According to r2SCAN meta-GGA, hexagonal TaNi7 (P-6m2, #187) has a modulus of rigidity (Hill average) of 85.22 GPa, a Young's modulus E in the Hill approximation of 227.8 GPa, an elastic stiffness coefficient c11 of 358.0 GPa, an elastic stiffness coefficient c12 of 186.7 GPa, an elastic stiffness coefficient c13 of 149.0 GPa and an elastic stiffness coefficient c33 of 408.5 GPa.

According to EAM (force field), CoAgCuAl (Pmmm) (remark: doubtful: it relaxed to a cell whose proportions differ from the given one's by over 8%) has a modulus of rigidity (Hill average) of 42.00 GPa, a Young's modulus E in the Hill approximation of 113.7 GPa, a Poisson's ratio (Hill) of 0.353, a polycrystalline longitudinal elastic wave velocity vl of 5.003 km s⁻¹, a polycrystalline transverse sound velocity of 2.382 km s⁻¹ and a Debye temperature (elastic) of 327.7 K.

According to PET-OMAD-S (machine-learned potential), InSc2CSn (P4/mmm) has a modulus of rigidity (Hill average) of 53.75 GPa, a Young's modulus E in the Hill approximation of 134.7 GPa, an elastic stiffness coefficient c11 of 194.4 GPa, an elastic stiffness coefficient c12 of 47.62 GPa, an elastic stiffness coefficient c13 of 47.05 GPa and an elastic stiffness coefficient c33 of 150.2 GPa.

According to MACE-MPA-0 (machine-learned potential), HgTl4P4Te (R3m) has a modulus of rigidity (Hill average) of 8.15 GPa, a Young's modulus E in the Hill approximation of 23.15 GPa, an elastic stiffness coefficient c11 of 63.54 GPa, an elastic stiffness coefficient c12 of 40.83 GPa, an elastic stiffness coefficient c13 of 39.08 GPa and an elastic stiffness coefficient c33 of 72.27 GPa.

According to MACE-MPA-0 (machine-learned potential), hexagonal Sc6GaAl (P-6m2, #187) has a modulus of rigidity (Hill average) of 45.45 GPa, a Young's modulus E in the Hill approximation of 108.4 GPa, an elastic stiffness coefficient c11 of 118.2 GPa, an elastic stiffness coefficient c12 of 33.42 GPa, an elastic stiffness coefficient c13 of 30.48 GPa and an elastic stiffness coefficient c33 of 105.2 GPa.

At the DFT-LDA level, cubic palladium ditelluride (Pa-3, #205) shows a modulus of rigidity (Hill average) of 31.68 GPa, a Young's modulus E in the Hill approximation of 85.81 GPa, an elastic stiffness coefficient c11 of 141.4 GPa, an elastic stiffness coefficient c12 of 76.55 GPa, an elastic stiffness coefficient c44 of 31.20 GPa and a Poisson's ratio (Hill) of 0.354.

At the PET-OMat-S (machine-learned potential) level, orthorhombic B4Al3Sb4As3 (Imm2, #44) shows a modulus of rigidity (Hill average) of 36.86 GPa, a Young's modulus E in the Hill approximation of 95.39 GPa, a Poisson's ratio (Hill) of 0.294, an estimated Vickers hardness (empirical correlation) of 5.565 GPa, a polycrystalline longitudinal elastic wave velocity vl of 5.139 km s⁻¹ and a polycrystalline transverse sound velocity of 2.776 km s⁻¹.

According to PET-OMat-S (machine-learned potential), In7N2P5 (I-4m2) has a modulus of rigidity (Hill average) of 35.54 GPa, a Young's modulus E in the Hill approximation of 91.22 GPa, an elastic stiffness coefficient c11 of 131.1 GPa, an elastic stiffness coefficient c12 of 29.90 GPa, an elastic stiffness coefficient c13 of 53.51 GPa and an elastic stiffness coefficient c33 of 96.20 GPa.